DFT results

A Se dopant on an O site in zirconia (ZrO2) (space group P4_2/nmc, #137) was studied in HSE (remark: this charge state isn't settled), where its distance from the Se atom to its nearest neighbour, Zr (charge -2) equals 2.43 Å, its displacement of the Se atom from the lattice site (charge -2) equals 0.36 Å, its distance from the Se atom to its nearest neighbour, Zr (charge -3) equals 2.53 Å, its displacement of the Se atom from the lattice site (charge -3) equals 0.38 Å, its distance from the Se atom to its nearest neighbour, Zr (charge -4) equals 2.54 Å and its displacement of the Se atom from the lattice site (charge -4) equals 0.41 Å.